When NiAs-type TiAs (+1.5% shear strain between [11-20] and [1-100]) is calculated with HSE12s, the density of states within about 0.2 eV of the Fermi level is 0.581 states/eV per atom and the mean Fermi velocity is 3.154 10⁵ m/s. When Mo2RuCu (P4mm) is calculated with HSE06, the density of states within about 0.2 eV of the Fermi level is 0.668 states/eV per atom and the mean Fermi velocity is 3.632 10⁵ m/s. When cubic BaFeO3 (Pm-3m) (at 1.5 GPa) is calculated with rSCAN, the density of states within about 0.2 eV of the Fermi level is 0.139 states/eV per atom, the spin polarisation near the Fermi level is 57.31 % and the largest spin moment on one atom is 3.427 μB. We ran r2SCAN+D3(BJ) on CuIn (P63/mmc) (-3% uniaxial strain along [1-100]) and found that its density of states within about 0.2 eV of the Fermi level is 0.405 states/eV per atom, its mean Fermi velocity is 10.73 10⁵ m/s, its energy relative to the unstrained cell is 2.539 meV/atom and its uniaxial stress, positive in tension is -0.984 GPa. We ran optB88-vdW on YScCdAg (F-43m) and found that its density of states within about 0.2 eV of the Fermi level is 1.041 states/eV per atom and its mean Fermi velocity is 3.106 10⁵ m/s. We ran MGGAC on Au3Ag2 (C2/m) (+1.2% biaxial strain in the (001) plane) and found that its density of states within about 0.2 eV of the Fermi level is 0.247 states/eV per atom. When Pt3Mg2Cu (P-3m1) is calculated with r2SCAN, the density of states within about 0.2 eV of the Fermi level is 0.456 states/eV per atom. We ran v2-sregTM on Sc3RuRh2Ga3 (P-62m) and found that its density of states within about 0.2 eV of the Fermi level is 0.743 states/eV per atom. When BaAu2 (P6/mmm) is calculated with r2SCAN (remark: doubtful), the density of states within about 0.2 eV of the Fermi level is 0.337 states/eV per atom and the mean Fermi velocity is 6.001 10⁵ m/s. When Si4GePt3 (R3) is calculated with r2SCAN, the density of states within about 0.2 eV of the Fermi level is 0.244 states/eV per atom. When Zr2PdZn3In2 (P-4m2) (on the lattice of Zr2PdCu3In2) is calculated with SCAN+rVV10, the density of states within about 0.2 eV of the Fermi level is 0.379 states/eV per atom. We ran r2SCAN on RhPdCu6 (P4/mmm) (on the lattice of RhNiCu6) (remark: doubtful) and found that its density of states within about 0.2 eV of the Fermi level is 0.618 states/eV per atom. We ran WC on AgPbBi (C2/m) (remark: doubtful: the cells may differ in a second way, such as a distortion that only some of them made, so their differences needn't come from the stated change) and found that its density of states within about 0.2 eV of the Fermi level is 0.313 states/eV per atom. We ran TPSS on PtPd (I41/amd) and found that its density of states within about 0.2 eV of the Fermi level is 1.936 states/eV per atom, its mean Fermi velocity is 2.832 10⁵ m/s and its energy relative to the CuPt type structure is 14.14 meV/atom. We ran vdW-DF-cx on LaCuAl6 (P4/mmm) and found that its density of states within about 0.2 eV of the Fermi level is 0.266 states/eV per atom. We ran LDA on Lu2IrNi3 (R-3m) and found that its density of states within about 0.2 eV of the Fermi level is 0.927 states/eV per atom. We ran HSE06 on WMo3C4 (Pmm2) and found that its density of states within about 0.2 eV of the Fermi level is 0.143 states/eV per atom. We ran AM05 on Fe2CoPb (F-43m) and found that its density of states within about 0.2 eV of the Fermi level is 0.814 states/eV per atom, its mean Fermi velocity is 3.036 10⁵ m/s, its spin polarisation near the Fermi level is -38.49 % and its largest spin moment on one atom is 2.720 μB. When Zn3PdAg (C2/c) is calculated with r2SCAN-L, the density of states within about 0.2 eV of the Fermi level is 0.289 states/eV per atom. We ran WC on YCuTl5 (P4/mmm) (on the lattice of YCuIn5) (remark: doubtful) and found that its density of states within about 0.2 eV of the Fermi level is 0.492 states/eV per atom. When B19 WIr is calculated with vdW-DF2, the density of states within about 0.2 eV of the Fermi level is 0.712 states/eV per atom and the mean Fermi velocity is 5.302 10⁵ m/s. We ran r2SCAN on HfNi2Si2 (I4/mmm) and found that its density of states within about 0.2 eV of the Fermi level is 0.495 states/eV per atom, its Drude plasma energy (mean over directions) is 5.502 eV, its Drude plasma energy (in the basal plane) is 4.776 eV, its Drude plasma energy (along c) is 6.722 eV, its resistivity times mean free path, ρλ (mean over directions) is 9.724 10⁻¹⁶ Ω m² and its resistivity times mean free path, ρλ (in the basal plane) is 11.91 10⁻¹⁶ Ω m². We ran LDA on RuIr5 (Cmmm) (+2% biaxial strain in the (001) plane) and found that its density of states within about 0.2 eV of the Fermi level is 0.920 states/eV per atom. When Ru4PtAl5 (P4/mmm) is calculated with r2SCAN+rVV10, the density of states within about 0.2 eV of the Fermi level is 0.588 states/eV per atom. When ordered Cd0.75Zn0.25Pt (I4/mmm) is calculated with r2SCAN+D3(BJ)-ATM, the density of states within about 0.2 eV of the Fermi level is 0.240 states/eV per atom. When 3R-NbSe2 (-0.5% biaxial strain in the (0001) plane) is calculated with GFN1-xTB (tight binding) (remark: doubtful: it relaxed to a cell whose proportions differ from the given one's by over 8%), the density of states within about 0.2 eV of the Fermi level is 1.482 states/eV per atom, the mean Fermi velocity is 1.254 10⁵ m/s, the energy relative to the unstrained cell is 0.127 meV/atom and the mean in-plane stress, positive in tension is -0.489 GPa. We ran r2SCAN+D3(BJ) on 1T-ZrTe2 (P-3m1) and found that its density of states within about 0.2 eV of the Fermi level is 0.217 states/eV per atom and its mean Fermi velocity is 3.923 10⁵ m/s. We ran r2SCAN on HfRu2Sb (P4/mmm) and found that its density of states within about 0.2 eV of the Fermi level is 0.370 states/eV per atom, its mean Fermi velocity is 4.452 10⁵ m/s, its Drude plasma energy (mean over directions) is 3.722 eV, its Drude plasma energy (in the basal plane) is 2.684 eV, its Drude plasma energy (along c) is 5.210 eV and its resistivity times mean free path, ρλ (mean over directions) is 20.67 10⁻¹⁶ Ω m². When CdPtSn2O6 (Cmmm) (at 1.5 GPa) is calculated with OFR2, the density of states within about 0.2 eV of the Fermi level is 0.072 states/eV per atom. When CdSnS2 (P4/mmm) (on the lattice of CdPbS2) is calculated with MS-PBEl, the density of states within about 0.2 eV of the Fermi level is 0.161 states/eV per atom and the mean Fermi velocity is 6.592 10⁵ m/s. When Ti2RhAl5 (Cmmm) is calculated with MS2, the density of states within about 0.2 eV of the Fermi level is 0.550 states/eV per atom. When MoSbBi (I4/mmm) is calculated with r2SCAN-L, the density of states within about 0.2 eV of the Fermi level is 0.554 states/eV per atom.